DFT results

We ran r2SCAN+D3(BJ) on SrZnO2 in P3121 and found that its low-frequency dielectric constant is 14. We ran HSE06 on cubic Y3Mg in Pm-3m, No. 221 and found that its average DOS within approximately ±0.2 eV of the Fermi level is 1.050 states/eV per atom and its avg. Fermi velocity v_F is 2.880 10⁵ m/s. When SrBi2O4 in C2/m (+2% uniaxial strain along [001], other dimensions held) is calculated with PET-MAD-S 1.6+D3(BJ) (machine-learned potential), the strain-induced change in total energy is 1.081 meV atom⁻¹ and the stress along the uniaxial loading direction (positive for tension) is 0.895 GPa. When trigonal Sr3SSe2 in P-3m1, No. 164 is calculated with PBEsol, the calculated energy gap is 2.1 eV.